Calculations on Sc2FeRuIn2 [Amm2] with GGA-PBEsol yield an energy of formation of -0.28 eV/atom.